DFT results

[r²SCAN+rVV10] methyl-functionalized amorphous SiO2 (model of SiOCH) with 2.8 Si-CH3/nm² and 1.4 OH/nm², bis(tert-butylimido)bis(dimethylamido)molybdenum adsorbed, lateral cell area: 1.45 nm² (remark: one patch of a glass that a learned potential made; the slab may have a lower form): adsorption-induced change in cell dipole moment, positive with the positive end outward = 0.42 e Å, ZPE correction to E_ads = 0.06 eV, harmonic-limit adsorption entropy at 250 °C, 1 bar = -235 J/(mol K)